Pt5In, thin film exposing the (010) face, about 12 Å thick, with Ni for the outermost Pt by BLYP => magnetic moment 0.23 Bohr magnetons per atom
RbCo3O6, (010) film, about 13 Å thick (on the ordered crystal's own axes), with Ir for the outermost Co by HSE12 => magnetic moment 0.20 Bohr magnetons per atom